First-principles data

Crystal; Symmetry; Case; Method; Remark; Result
SrV2O5; Pmmn; -; HSE06; -; total magnetic moment per atom 0.00 Bohr magnetons per atom
Mn2CoAl; F-43m; -; r2SCAN; -; "ρ_calc 6.54 g/cc; E_hull (compound itself excluded from the hull) 29 meV atom⁻¹; cohesive energy of the solid 3.98 eV atom⁻¹; DOS at the Fermi level 0.22 per eV per atom"
α-SrTa2O6 (001) surface; -; -; r²SCAN+rVV10; perhaps lowered by a distortion; surface formation energy 1.17 J/m^2
La3AlC; Pm-3m; -; r²SCAN+rVV10; -; bulk modulus 59 GPa
Ba15CdO4F24; Cm; -; r2SCAN; -; total magnetic moment per atom 0.00 Bohr magnetons per atom
Hf4Mn2In5; Pbam; -; r2SCAN; -; ΔEf -0.15 eV atom⁻¹
Sr7Al12WO24Se2; Cm; -; HSEsol; the magnetic order is undecided; total magnetic moment per atom 0.09 Bohr magnetons per atom
scheelite-type BaWO4; -; -; r2SCAN; -; "Debye-averaged speed of sound 2.26 km s⁻¹; max. P-wave velocity VP over all directions 4.36 km s⁻¹; minimum acoustic velocity v_min over all propagation directions 1.53 km s⁻¹; polycrystalline acoustic impedance 25.0 MRayl; amorphous limit of the lattice thermal conductivity at 300 K from the Cahill model 0.64 W m⁻¹ K⁻¹"
Cu4FeSe4; I-42m; -; r2SCAN; -; "maximum on-site magnetic moment 3.31 μ_B; saturation magnetisation μ_0M_s 0.27 T; modulus of the electron spin polarization P(EF) 100 %; ferromagnetic stabilization energy relative to the lowest competing magnetic order 31 meV per magnetic atom"
MgGa2GeN4; I-42m; He_i center; r2SCAN; -; net spin moment change of the simulation cell after inserting one helium atom 0.00 μ_B
FePtSb4 (10-1) surface; P2/m; -; r2SCAN; -; surface formation energy 0.97 J/m^2
HfPd4Au4; I4/mmm; -; r2SCAN; -; bulk modulus 169 GPa